Y₂Ge (P31m), neutral missing Ge atom (site 2 of 2), 27-atom host supercell by HISS → DOS within ~0.4 eV of EF 0.841 states/eV per atom
TiPtPd (Pnma), neutral Pt vacancy, 24-atom cell by r2SCAN meta-GGA → DOS within ~0.4 eV of EF 0.656 states/eV per atom
Pt5PdGe2Si (Cm) by HSE06 hybrid DFT → DOS within ~0.4 eV of EF 0.157 states/eV per atom
ZrTi3NbN5 (R3m) by r2SCAN+SOC → DOS within ~0.4 eV of EF 0.405 states/eV per atom
Ag4Cu5 (P3m1), Mg substituting for Ag (site 2 of 4), 3.57% Mg by r2SCAN meta-GGA → DOS within ~0.4 eV of EF 0.284 states/eV per atom
Pd₆CuAs (C2/m), Au dopant on a Cu site, 1 of 4 replaced by BEEF-vdW → DOS within ~0.4 eV of EF 0.785 states/eV per atom
AuSn₄Sb₃ (Pmn2₁), Li dopant on a Sn site (site 1 of 3), 1 of 16 replaced by HSEsol → DOS within ~0.4 eV of EF 0.154 states/eV per atom
TaSnPtS₆ (P1), Nb dopant on a Ta site, 1 of 4 replaced by HSE06 hybrid DFT (remark: doubtful: the cells may differ in a second way, such as a distortion that only some of them made, so their differences needn't come from the stated change) → DOS within ~0.4 eV of EF 0.147 states/eV per atom
Ta₅As₂P₃ (P6̄m2), Sb dopant on a P site (site 2 of 2), 1 of 9 replaced by HSE06 hybrid DFT → DOS within ~0.4 eV of EF 0.121 states/eV per atom
Ti5Ge2Si (Fmmm), neutral Ti-on-Ge antisite, 32-atom cell by SCAN+rVV10 → DOS within ~0.4 eV of EF 0.945 states/eV per atom
MAX-phase Ta₂GaC by N12 → DOS within ~0.4 eV of EF 0.348 states/eV per atom
TiPtTe₄ (P3̄m1), neutral missing Ti atom, 24-atom host supercell by r2SCAN+D3(BJ) → DOS within ~0.4 eV of EF 0.393 states/eV per atom